{"compound": "monoclinic ordered Ag2HgSi0.5Ge0.5S3Te", "space_group": "No. 6", "method": "HSE06 hybrid DFT", "excess enthalpy over a mechanical mixture of Cm Ag2HgGeS3Te and Cm Ag2HgSiS3Te [meV per atom]": 0.727}